Calculated properties

HSE06 on r2SCAN geometries run on low-density a-InGaZnO4 model with ρ = 5.53 g·cm⁻³, O atom (bonded to 1 In, 1 Ga and 1 Zn; 2.65 Å from the defect) at an O vacancy (charge 0; the missing O was bonded to 2 In, 1 Ga and 1 Zn; nearest metals Zn at 1.5 Å, Ga at 1.6 Å, In at 2.3 Å, In at 2.6 Å and Zn at 3.8 Å) (remark: such values missed their lab check; a learned potential made the glass) finished: C_Q (e²qQ/h) of ¹⁷O = 4.89 MHz
harmonic transition-state theory on RPBE//rev-vdW-DF2 run on the reaction O2* → 2 O* on Ru(0001) precovered with 5.9 C2H5 per nm², 1.02 nm² cell (remark: any barrier to entering the layer is left out; no saddle was found on the path) finished: log10(sr) at 300 °C, with sr the reactive sticking coefficient without blocking by the layer = 0.0
RPBE-D3//r2SCAN+rVV10 run on H2O/a-SiO2 (dried surface, strained exposed Si, 1.4 free OH nm⁻²), coverage 0.69 per nm², reacted: split into OH (on Si) and H (on O), 1 O-H bond opened (remark: the same calculation in r2SCAN+rVV10 missed its lab check; one small patch, and a learned potential made the glass; the surface is metastable, as it has a lower form; other products may be lower) finished: adsorption energy of the reacted state relative to the gas-phase molecule (negative if exothermic) = -1.67 eV
r2SCAN+rVV10 run on freestanding (011)-oriented HfO2 thin film 8 cation layers thick, cut from the ferroelectric orthorhombic Pca2_1 phase, polar c axis, 37 Å² surface cell with 4 H2O adsorbed per face and 1 H⁺ moved from the P+ face to the P− face (remark: not checked against measurements; some molecules are loosely bound and turn easily; sensitive to the arrangement of H; the k-mesh can miss a band edge) finished: ionisation energy of the positively polarised face = 7.03 eV, ionization potential (IP) of the negative polar face = 5.45 eV, electron affinity of the positive polar surface = 2.35 eV, P− surface electron affinity = 0.77 eV, calculated E_gap (counting any surface states) = 4.7 eV
transition-state theory on r2SCAN+rVV10 run on bare (111) face of copper, reaction AlMe2(OiPr) → AlMe(OiPr)* + Me* (AlMe2(OiPr) = isopropoxodimethylaluminium) at a full inhibitor layer of butanethiol (bound by BuSH → C4H9S* + ½ H2; 6.1 per nm²), less one molecule per cell,, surface cell area 1.48 nm², p = 10 Pa (remark: not checked against measurements; the product can fall back, so it assumes a further step that takes 1 s; with estimated vibrations) finished: log10(net TOF / s⁻¹) at 150 °C, without competing reactions = -10.7, log10(net TOF / s⁻¹) at 250 °C, without competing reactions = -11.5, log10(net TOF / s⁻¹) at 350 °C, without competing reactions = -12.0
rev-vdW-DF2 run on H atom adsorbed on Mo(110) at a C precoverage of 5.3 nm⁻², cell cross-section 1.12 nm^2 (remark: the surface itself rearranges; the layer rearranges into a lower form than its reference) finished: net charge of the adsorbed species by Bader analysis = -0.47 e, Δφ on adsorption = -0.01 eV, upper end of the adsorbate's harmonic vibrational spectrum = 1135 1/cm
r2SCAN+rVV10 run on Si(001)-(2×1) surface terminated with hydrogen except at the reaction site, band of the Ge-H stretch of GeH bonded to Cl and two Si (one mode per cell) at the reacting site before the step Cl* + H* → HCl(g) (with one atom from each of two neighbouring top atoms that aren't dimerised (GeH-Cl and GeH-H); each site atom also has an outer H), supercell cross-section 2.4 nm² (remark: not checked against measurements; this method's intensities are noisy on Si and Ge, and weak ones by twofold or more) finished: IR intensity per cell from the dynamic dipole normal to the surface = 0.1 km/mol
r²SCAN run on coincidence interface of Rh(111) with Al-terminated α-Al2O3(0001), domain-matched at 3:1 surface unit cells, 30° twist, Al2O3 carrying strains of -2.2% and -2.2% (remark: this method missed its lab check; an idealized interface) finished: work of adhesion, Wad = 1.43 J m-2